{"formula": "monoclinic PbSn2Ta9", "sg": "No. 12", "case": "(100) biaxial strain, ε = -3.6%", "xc": "PBEsol", "remark": "doubtful", "average of the two in-plane principal stresses (tension taken as positive) [GPa]": -3.052}
{"formula": "Ti3SiC", "sg": "Pm-3m", "xc": "r2SCAN", "remark": "without LO-TO splitting", "highest Γ-point phonon frequency [1/cm]": 704}
{"formula": "YSeI", "sg": "Pmmn", "case": "-2% biaxial strain in the (001) plane", "xc": "r²SCAN+D3(BJ)", "calculated direct gap E_g,dir [eV]": 2.473}
{"formula": "Fe2CoGe", "sg": "P4/mmm", "xc": "HISS", "remark": "without LO-TO splitting", "highest Γ-point phonon frequency [1/cm]": 274}
{"formula": "tetragonal IrTa7", "sg": "No. 139", "xc": "mBEEF", "formation energy from the elements [eV/atom]": -0.24}
{"formula": "Ca2YZn3", "sg": "P4/mmm", "xc": "PBEsol", "remark": "doubtful", "intraband plasma energy for polarisation parallel to the c axis [eV]": 4.080}
{"formula": "trigonal InCdTlCl6", "sg": "No. 149", "case": "keeping the TlHgInCl6 lattice", "xc": "PBEsol", "calculated direct gap E_g,dir [eV]": 3.100}
{"formula": "rhombohedral NbTaCN", "sg": "No. 160", "xc": "r2SCAN", "formation energy from the elements [eV/atom]": -0.96}